DFT results

1. VB (P21/m): r2SCAN mass density 5.703 g/cm³, average nearest-neighbor distance ⟨dNN⟩ 2.007 angstrom, average distance d_avg from V to the 7 nearest atoms 2.251 angstrom [measured: VB (Cmcm): density 5.6 g/cm³]
2. Y2PdSe (R-3m), Te_Se, 1-in-7 replacement: r2SCAN lattice parameter along the a axis 3.989 angstrom, cell length c 21.48 angstrom, per-atom volume change ΔV/V0 0.987 %